Calculated properties

When the reaction Ni(CH2CHCH2)* → Ni* + CH2CHCH2* on Si-terminated NiSi2(111) precovered with 15.6 Ni per nm² (1.15 nm² cell) is calculated with RPBE//rev-vdW-DF2 (remark: the saddle has no imaginary mode on a rigid slab; DFT didn't follow the whole path), the activation energy from the adsorbed reactant is 1.42 eV and the reverse barrier height, Eb,rev, from products at infinite separation on the surface is 0.68 eV.
We ran LAK on r2SCAN geometries on an O atom (bonded to 3 In and 1 Ga; 2.65 Å from the defect) at interstitial H (charge -1; as a hydroxyl; nearest metals In at 2.4 Å, In at 2.6 Å, In at 2.8 Å, In at 2.8 Å and In at 3.5 Å) in amorphous InGaO_x (In/Ga = 3/1) (remark: such values missed their lab check; a learned potential made the glass; it may ionize in a larger cell; metals trap two of the electrons, and in HSE06 such forms are almost never as stable as charge +1; includes a lasting rearrangement of the glass) and found that its oxygen-17 quadrupolar coupling C_Q is 2.33 MHz.
When the protolytic elimination of HCl from Ta(CH₃)₃ClI + HI to form Ta(CH₃)₃I₂ in the gas phase is calculated with transition-state theory with Eckart tunneling on PW6B95-D3(BJ)//ωB97X-D3(BJ) (remark: the same calculation in ωB97M-V missed its lab check on rates), the log10 of the high-pressure-limit rate constant (cm³ molecule⁻¹ s⁻¹) at 100 °C is -22.1, the log10 of the high-pressure-limit rate constant (cm³ molecule⁻¹ s⁻¹) at 200 °C is -20.4, the log10 of the high-pressure-limit rate constant (cm³ molecule⁻¹ s⁻¹) at 300 °C is -19.2 and the log10 of the high-pressure-limit rate constant (cm³ molecule⁻¹ s⁻¹) at 400 °C is -18.3.
We ran r2SCAN with a full core hole on an O atom (neighbours Zn at 2.01 Å (which has 4 O), Zn at 2.02 Å (4 O), In at 2.17 Å (5 O), In at 2.36 Å (5 O); 2.58 Å from the defect) at an O vacancy (charge +2; the missing O was bonded to 2 In and 2 Zn; nearest metals In at 2.4 Å, In at 2.5 Å, Zn at 2.5 Å, Zn at 2.9 Å and Zn at 2.9 Å) in amorphous InZnO_x (In/Zn = 1/3) (remark: such values missed their lab check; a learned potential made the glass) and found that its ΔE_onset (O K-edge XAS, relative to the same atom without the defect) is -0.27 eV and its change in oxygen K-edge X-ray absorption centroid energy from that of the same atom without the defect is -0.24 eV.
When the gas-phase ligand-exchange reaction TaH₃I₂ + AlH₃ → TaH₄I + AlH₂I is calculated with collision-limit rate theory on PBE0-D3(BJ)//ωB97X-D3(BJ) (remark: not checked against measurements; no saddle was found, and the real rate may be far lower; one step's saddle wasn't found in DFT; the pair may be trapped as a complex), the log10 k∞ at 100 °C (upper limit, k∞ in cm³ molecule⁻¹ s⁻¹) is -14.8, the log10 k∞ at 200 °C (upper limit, k∞ in cm³ molecule⁻¹ s⁻¹) is -13.4, the log10 k∞ at 300 °C (upper limit, k∞ in cm³ molecule⁻¹ s⁻¹) is -12.5 and the log10 k∞ at 400 °C (upper limit, k∞ in cm³ molecule⁻¹ s⁻¹) is -11.9.
We ran DFT-HSE06 on the Pt_Si–Ge_Si pair in diamond cubic Si (net spin 1 μB at charge +1 and 0 μB at charge 0) (remark: the spin is unsure; the pair isn't bound at some charges; the carrier changes its orbital on the way; from an extrapolated curve; such barriers missed their lab check, and real ones can be far lower) and found that its classical h⁺ capture barrier (CCD curve crossing, q_initial = 0) is 0.10 eV.
When gold diffusion in bulk face-centered cubic iridium is calculated with DFT-PBEsol (remark: the same calculation in r2SCAN missed its lab check), the Ea (diffusion, incl. any defect formation) is 4.34 eV.
When the reaction O-H* + Ti(C5Me5)(OMe)3 → O-Ti(C5Me5)(OMe)2* + MeOH (first ligand exchange) on (101)-oriented alpha-cristobalite SiO₂ with a silanol number of 4.9 OH/nm2 (all single silanols) (1.63 nm² cell) is calculated with r2SCAN+rVV10, the post-reaction bond distance R(Ti-O) of the newly formed bond is 1.86 Å.
When the (331) surface of Co (Fm3̄m, #225) (unreconstructed, vicinal to (111)) is calculated with LDA on rescaled PBEsol geometries (remark: not checked against measurements), the work function φ is 4.90 eV. In the lab, Co (fcc, Fm-3m) shows a work function of 5 eV.
When O₁ on bare anatase TiO₂(101) is calculated with r2SCAN+rVV10 (remark: this method missed its lab check on barriers), the second-lowest directional hopping barrier for surface diffusion is 1.538 eV.
We ran ωB97M-V//r2SCAN+rVV10 on the reaction Al(NH3)2* + 3 F* → Al vacancy + AlF3(NH3)2(g) at a top Al atom (originally bonded to 6 F) on six-coordinate site of α-AlF₃(011̄2) (1.92 nm² cell) (remark: not checked against measurements; a state may be metastable) and found that its etch product desorption energy is 4.60 eV.
We ran ωB97X-D3(BJ) on gaseous PMe2(tBu) (name: (tert-butyl)dimethylphosphine) and found that its shortest P–C bond length (central atom to ligand) is 1.840 Å, its largest P–C separation between centre and ligand is 1.871 Å, its smallest angle between two P–C bonds at the same P atom is 99 ° and its widest C–P–C angle is 103 °.
When the reaction O-H* + SiH4 → O-SiH3* + H2 (first ligand exchange) on hydroxylated m-HfO₂(1̄11) slab carrying 2.3 terminal OH and 2.3 bridging OH groups per square nanometre (1.31 nm² cell) is calculated with HSE06-D3(BJ)//r2SCAN+rVV10, the calculated thin-slab band gap with surface states for the starting surface is 5.93 eV, the slab HOMO energy vs. vacuum before reaction is -7.75 eV, the vacuum-aligned lowest empty level of the slab before the surface reaction is -1.82 eV, the calculated E_gap (thin slab, incl. surface states, after reaction, any gas product removed) is 5.91 eV, the position of the slab's highest filled level on the vacuum scale following the reaction and release of any volatile product is -7.84 eV and the slab ε_LUMO referenced to the vacuum level (after the step, any evolved gas removed) is -1.93 eV.
We ran LAK on r2SCAN geometries on an O atom (bonded to 4 Zn; 3.47 Å from the defect) at an O vacancy (charge 0; the missing O was bonded to 1 In and 3 Zn; nearest metals In at 1.5 Å, Zn at 1.9 Å, Zn at 2.2 Å, Zn at 2.9 Å and Zn at 3.3 Å) in amorphous InZnO_x (In/Zn = 1/1) (remark: such values missed their lab check; a learned potential made the glass) and found that its oxygen-17 quadrupolar coupling C_Q is 2.40 MHz.
We ran transition-state theory with Eckart tunneling on PBE0-D3(BJ)//ωB97X-D3(BJ) on the gas-phase ligand exchange SiHCl2CH3 + Al(CH3)3 → SiHCl(CH3)2 + Al(CH3)2Cl (remark: not checked against measurements) and found that its log10 of the high-pressure-limit rate constant (cm³ molecule⁻¹ s⁻¹) at 100 °C is -24.6, its log10 of the high-pressure-limit rate constant (cm³ molecule⁻¹ s⁻¹) at 200 °C is -22.7, its log10 of the high-pressure-limit rate constant (cm³ molecule⁻¹ s⁻¹) at 300 °C is -21.4 and its log10 of the high-pressure-limit rate constant (cm³ molecule⁻¹ s⁻¹) at 400 °C is -20.5.
When the reaction N-H* + TaCl5 → N-TaCl4* + HCl (first ligand exchange) on β-Si₃N₄(0001) surface with 6.0 NH₂/nm² and 6.0 NH/nm² (1.50 nm² cell) is calculated with r2SCAN+rVV10, the change in zero-point energy on adsorption, before reaction is 0.05 eV.